Calculated properties

| Formula | Space group | measured | Theory | Result |
|---|---|---|---|---|
| Ga7CuCa2 | P4mm | - | r2SCAN meta-GGA | volume-normalised absorption cross-section of a small spherical particle in water over 400–700 nm 10 μm²/μm³; volume-normalised absorption cross-section of a small spherical particle in water over 700–1350 nm 4.8 μm²/μm³ |
| NpBaK2O5 | Immm | - | r²SCAN+U | distance between the nearest neptunium and oxygen atoms 2.02 Å; distance between the nearest potassium and oxygen atoms 2.66 Å; distance between the nearest barium and oxygen atoms 3.00 Å |
| CrFeTlS3 | P21/m | - | HSE06 hybrid DFT | calculated lowest direct bandgap 0.22 eV |
| SrYbI4 | P2/m | - | HSE06 hybrid DFT | calculated lowest direct bandgap 3.07 eV; calculated E_gap with SO coupling 2.44 eV; calculated spin-orbit-corrected direct band-gap energy 2.45 eV |
| NaLuBeSe3 | Cmcm | - | r2SCAN meta-GGA | me* along a 0.28 m₀; conduction-band effective mass along b 0.92 m₀; electron effective mass along c 1.0 m₀ |
| Mn3FeO8 | R-3m | - | r²SCAN+U+rVV10 | average partial charge on manganese by Bader partitioning 2.00 e; average partial charge on iron by Bader partitioning 1.83 e; average partial charge on oxygen by Bader partitioning -0.98 e |
| tantalum(V) oxide | P2/m | - | r2SCAN meta-GGA | ⟨V_Bader⟩(Ta) 9.2 Å³; ⟨V_Bader⟩(O) 13.9 Å³ |
| AcCe2Cs3Te6 | C2/m | - | HSE06 hybrid DFT | calculated VBM–CBM gap 2.3 eV |
| InLi2I3 | C2/m | - | r²SCAN+rVV10 | volume per atom 35 Å³/atom |
| Sn5Sb4Te | Immm | - | r²SCAN+rVV10 | plasma frequency 7.54 eV; square root of the mean-square Fermi velocity 12.9 ×10⁵ m/s; interconnect figure of merit ρλ 11.5 ×10⁻¹⁶ Ω m²; minimum plasma energy ħω_p 7.14 eV; largest principal plasma frequency 7.79 eV; resistivity–mean free path product along the best axis 10.8 ×10⁻¹⁶ Ω m² |
| AlLiK2H6 | R-3m | - | HSE06 hybrid DFT | calculated VBM–CBM gap 3.7 eV |
| OsNaBr6 | C2/c | - | r²SCAN+rVV10 | conduction-band effective mass 2.80 m₀ |
| Ba3In2Ge2 | Immm | - | r2SCAN meta-GGA | plasma frequency 2.04 eV; square root of the mean-square Fermi velocity 3.88 ×10⁵ m/s; interconnect figure of merit ρλ 48.4 ×10⁻¹⁶ Ω m²; minimum plasma energy ħω_p 0.65 eV; largest principal plasma frequency 2.79 eV; resistivity–mean free path product along the best axis 25.5 ×10⁻¹⁶ Ω m² |
| SnSbO4 | I41md | - | r2SCAN meta-GGA | volume per atom 13 Å³/atom |
| TlLuGeS3 | P21/m | - | r²SCAN+rVV10 | conduction-band effective mass along b 0.19 m₀; me* at 5° from the ab-plane normal 2.0 m₀; me* (5° from [100]) 6.9 m₀ |
| AmAc5 | Cmmm | - | r2SCAN meta-GGA | electron occupation of the 5f subshell per americium atom 6.7; Am 5f-band center vs. EF (occupied states) -0.86 eV |
| AlAuPt2 | P4/mmm | - | r2SCAN meta-GGA | volume-normalised absorption cross-section of a small spherical particle in water over 400–700 nm 13 μm²/μm³; volume-normalised absorption cross-section of a small spherical particle in water over 700–1350 nm 2.1 μm²/μm³ |
| Zn3PtSc3Si2 | P-62m | - | r2SCAN meta-GGA | C11 176 GPa; C12 48.5 GPa; C13 104 GPa; C33 162 GPa; C44 83.7 GPa |
| CdAg2SiSe2S2 | Fmm2 | - | r2SCAN meta-GGA | m*_DOS (electrons) 0.17 m₀; effective conduction band density of states (300 K) 1.8e+18 per cm³; energy separation to the next conduction band 1.67 eV; effective mass of holes 0.90 m₀; hole DOS effective mass 1.5 m₀; Nv at 300 K 4.7e+19 per cm³ |
| CdCs2H2Br6 | C2/m | - | r²SCAN+rVV10 | volume per atom 30 Å³/atom |
| Ca2LaAlO | P4/mmm | - | r2SCAN meta-GGA | modulus of rigidity 44.5 GPa; elastic modulus 107 GPa; Poisson's ratio σ 0.21; density 3.69 g/cm^3; bulk modulus B 60.9 GPa; Ranganathan–Ostoja-Starzewski anisotropy index 0.16 |
| SrCa2Ni | Cmcm | - | r²SCAN+rVV10 | average partial charge on strontium by Bader partitioning 0.98 e; average partial charge on calcium by Bader partitioning 0.80 e; average partial charge on nickel by Bader partitioning -2.58 e |
| TmLiKF5 | P21/c | - | r2SCAN meta-GGA | modulus of rigidity 30.7 GPa; elastic modulus 78.9 GPa; Poisson's ratio σ 0.28; density 4.92 g/cm^3; bulk modulus B 59.4 GPa; Ranganathan–Ostoja-Starzewski anisotropy index 0.30 |
| CuMoC2O4NH5 | P-1 | - | HSE06 hybrid DFT | largest unsigned sphere-projected magnetic moment among copper sites 0.73 μ_B |
| TiGeSe3 | P-1 | - | r²SCAN+rVV10 | in-plane electron mass 1.7 m₀; m*_DOS (electrons) 5.5 m₀; effective conduction band density of states (300 K) 3.3e+20 per cm³; gap to the next-higher conduction band in the same spin channel 0.01 eV; effective mass of holes 1.1 m₀; in-plane hole effective mass 0.82 m₀ |
| RuNiMg2Ge2 | Ibam | - | r2SCAN meta-GGA | E_form -0.4 eV per atom |
| CuAg2TeS4 | I-4 | - | r2SCAN meta-GGA | real permittivity ε′ at 633 nm 8.9; Im(ε) at 633 nm 15 |
| Sc3Zr2TiN6 | C2/m | - | r2SCAN meta-GGA | absolute value of eQV_zz/h at the titanium nucleus 5.78 MHz; highest Ti NQR frequency 1.21 MHz |
| manganotapiolite (manganese(II) tantalate) | - | MnTa2O6 (manganotantalite, Pbcn): density = 8.003 g/cm³ (given as specific gravity) | r²SCAN+U | hull distance 10 meV/atom; density 8.00 g/cm^3; heat of formation with spin-orbit effects included -2.989 eV per atom |
| C9H18Cl2N6OS | P-1 | - | r²SCAN+rVV10 | volume per atom 10 Å³/atom |
| Cu2CoF9 | C2/m | - | r²SCAN+U | absolute value of eQV_zz/h at the cobalt nucleus 235 MHz; highest Co NQR frequency 50.3 MHz |
| Sc2Pd2Bi | P4/mbm | - | r2SCAN meta-GGA | bulk modulus B 101 GPa |